rMS-RPBEl run on orthorhombic Zn2InSb2 (space group Fmm2, orthorhombic) (remark: doubtful: it includes the strain energy of another functional's geometry) finished: energy relative to the P-3m1 phase = 43.91 meV atom⁻¹